PET-OMat-S+D3(BJ) (machine-learned potential) run on CsAgS3 (C2/c) finished: ΔEf = -0.55 eV per atom
PET-OMat-S (machine-learned potential) run on MgIr2Zn6 (R-3m) finished: ΔEf = -0.19 eV per atom
hybrid DFT (HSE06) run on L21 UNi2In (remark: doubtful: it includes the strain energy of another functional's geometry) finished: ΔEf = -0.05 eV per atom
r2SCAN+rVV10 run on ScZrSi (P4/nmm) finished: ΔEf = -0.69 eV per atom
MS-B86bl run on Ta2Ni2GeSi (Pmc21) (remark: doubtful: it includes the strain energy of another functional's geometry) finished: ΔEf = -0.58 eV per atom
hybrid DFT (HSE06) run on AlBi2Se4 (Pbam) (remark: doubtful: it includes the strain energy of another functional's geometry) finished: ΔEf = -0.44 eV per atom
PET-MAD-S 1.6 (machine-learned potential) run on W6Si3C2N (P2) finished: ΔEf = 0.02 eV per atom
hybrid DFT (HSE06) run on TiTa2V3C3 (P3m1) finished: ΔEf = -0.66 eV per atom